Calculated properties

Q: What does optB86b-vdW on r²SCAN geometries give for Re substituting for Sc (Re<sub>Sc</sub>) in scandium trialuminide (Pm-3m) (remark: not checked against measurements)?
A: The solution energy (against bulk Re and bulk Sc) is 2.64 eV.